Simulation summary

At the MACE-MPA-0 (machine-learned potential) level, ScAgGa (P-6m2) (remark: without LO-TO splitting) shows a highest-frequency Γ mode without LO–TO splitting of 197 cm^-1. At the DFT (PBEsol) level, K₄CdBi₂ (R3̄m) (remark: without LO-TO splitting) shows a highest-frequency Γ mode without LO–TO splitting of 194 cm^-1. At the DFT (PBEsol) level, In4AlP4As (I-4m2) (at 1 GPa) (remark: without LO-TO splitting) shows a highest-frequency Γ mode without LO–TO splitting of 404 cm^-1. According to hybrid DFT (HSE06), NiAl₄ (R3̄m) (in the AgAl₄ lattice) (remark: without LO-TO splitting) has a highest-frequency Γ mode without LO–TO splitting of 264 cm^-1.